When one impact of a neutral 50 eV Ar atom on pristine (100) facet of MgO (impinging along the normal 0.1 Å from the top atom (O), path 0.09 Å from O at the top and 0.10 Å from Mg sunk 2.1 Å below the top, 0 K substrate) is calculated with r²SCAN molecular dynamics (remark: not checked against measurements; one trajectory, not a mean), the kinetic energy of the reflected Ar is 4.76 eV, the share of its energy that the reflected Ar keeps is 9.5 %, the exit angle of the reflected Ar (from the normal) is 24 degrees and the scattering angle of the reflected Ar (from its incident direction) is 156 degrees.

We ran r²SCAN on an O atom (bonded to 1 In, 1 Ga and 1 Zn; 2.68 Å from the defect) at interstitial H (charge -1; as a hydroxyl; nearest metals Ga at 2.4 Å, Ga at 2.7 Å, In at 2.8 Å, In at 3.0 Å and Ga at 3.1 Å) in amorphous In-Ga-Zn oxide (In:Ga:Zn = 1:4:1) (remark: not checked against measurements; a learned potential made the glass; metals trap two of the electrons, and in HSE06 such forms are almost never as stable as charge +1; without the cell's charged background, about 0.2 eV higher per unit of positive charge; with the core hole its sign may differ) and found that its initial-state O 1s binding-energy shift (relative to its element's mean in the defect-free film) is -0.63 eV and its initial-state O 1s binding-energy shift (relative to the same atom without the defect) is -0.21 eV.

We ran r²SCAN on Os impurity in Nb₄N₃ [I4/mmm] (chemical-potential range limited by precipitation of the pure elements or by vacancies forming spontaneously, without other compounds as competing phases) (remark: not checked against measurements) and found that its equilibrium activation energy of diffusion as an interstitial, from its most stable site (Nb-rich) is 6.30 eV and its equilibrium activation energy of diffusion as an interstitial, from its most stable site (N-rich) is 7.93 eV.

We ran PBEsol on HSE06 geometries on N_O-Y_Zr in m-ZrO₂ (charge +3, spin 1/2, on the O site with 3 Zr at a mean 2.09 Å, about C1 symmetry, nucleus: O with 1 N at 1.36 Å and 3 Zr at 2.26 to 2.41 Å, 1.36 Å from the atom with the most spin) and found that its isotropic ¹⁷O hyperfine coupling a is -5.90 MHz, its axial ¹⁷O hyperfine coupling b (A∥ = a + 2b) is -22.1 MHz, its quadrupole coupling eQVzz/h of ¹⁷O is -11.3 MHz and its net spin on the atom (in its Voronoi cell) is 0.125 electrons.

We ran DD-PBE0 on HSE06 geometries on Zn on C's site in C [Fd-3m] (charge 0, spin 1, about C2v symmetry, nucleus: C with 3 C at 1.48 to 1.51 Å and 1 Zn at 1.78 Å, 2.94 Å from the atom with the most spin, mean of 2 alike) and found that its isotropic ¹³C hyperfine coupling a is 7.37 MHz, its axial ¹³C hyperfine coupling b (A∥ = a + 2b) is 8.07 MHz and its net spin on the atom (in its Voronoi cell) is 0.132 electrons.

When a primary knock-on nitrogen atom in BN (hexagonal BN structure, bonded to 3 B, 192-atom cell at 0 K, at r2SCAN+rVV10's lattice, kicked about 3° off [-1010], 3° from pointing at a bonded neighbour, on a line that passes 0.1 Å from the B atom 1.4 Å ahead) is calculated with r²SCAN molecular dynamics (remark: not checked against measurements; from the kinematics of one head-on collision with a free atom), the minimum Xe ion energy to give the threshold recoil (for any lasting damage) is 243 eV and the minimum electron energy to give the threshold recoil (for any lasting damage) is 391 keV.

When interstitial O near the SiO₂/4H-SiC interfaces on both polar faces (model 3) (2.8 Å into the amorphous SiO₂ from interface 1, the Si face, (0001), of 4H-SiC against SiO₂, bonded to 2 Si at charge 0, bonded to 2 Si at charge -2) is calculated with TASK (remark: one site in one model; the defect moves or rebonds away from this site; the same calculation in HSE06 missed its lab check), the transition level above valence band of 4H-SiC (0/-1) is 0.28 eV.

When bcc W Σ5 (310)[001] symmetrical tilt grain boundary with Sn impurity (solute at its minimum-energy site, area per solute 0.79 nm²) is calculated with r²SCAN, the shortest Sn-W distance from the solute is 2.72 Å, the Bader charge of the Sn solute is -0.05 e and the Voronoi volume of the Sn solute is 18.9 Å³.

When B_Al-Si_Al in wurtzite AlN (spin-1/2 center with charge 0 and roughly C1 symmetry) is calculated with r²SCAN on HSE06 geometries, the net spin on all the Al atoms is 0.27 electrons, the net spin on all the B atoms is 0.48 electrons, the net spin on all the N atoms is 0.25 electrons and the net spin on all the Si atoms is 0.00 electrons.

We ran HSE06 ΔSCF on r²SCAN geometries on an O atom (neighbours Zn at 1.94 Å (which has 4 O), In at 2.05 Å (5 O), In at 2.20 Å (6 O), In at 2.27 Å (6 O)) in a-In-Zn-O (cation ratio In:Zn = 5:1) (defect-free, melt-quenched sample 7) (remark: not checked against measurements; a learned potential made the glass) and found that its core-level O 1s binding-energy shift (relative to its element's mean in the defect-free film) is 0.00 eV.

When AlH₃(N(CH₃)₃)* → AlH₂(N(CH₃)₃)* + H* on Ir(111) precovered with 6.8 Cl per nm² (in-plane cell area 1.03 nm²) is calculated with harmonic transition-state theory on RPBE//rev-vdW-DF2 (remark: the saddle has no imaginary mode on a rigid slab; may be too fast, as any rise to the separated fragments isn't counted), the log10 of the reaction probability per collision from the gas (300 °C, if the layer doesn't block it) is 0.0.

When a Ga atom (bonded to 4 O; 2.09 Å from the defect) at an O vacancy with one H 3.9 Å away (charge -1; as H on metal; the missing O was bonded to 2 Ga and 1 Zn; the metals nearest to the vacant site are Ga at 1.3 Å, Ga at 2.1 Å, In at 2.1 Å, Ga at 3.3 Å and Ga at 3.4 Å) in amorphous In-Ga-Zn oxide (In:Ga:Zn = 1:2:1) is calculated with LAK on r²SCAN geometries (remark: such values missed their lab check; a learned potential made the glass; metals trap two of the electrons, and in HSE06 such forms are almost never as stable as charge +1), the quadrupole coupling C_Q of ⁷¹Ga is -11.9 MHz.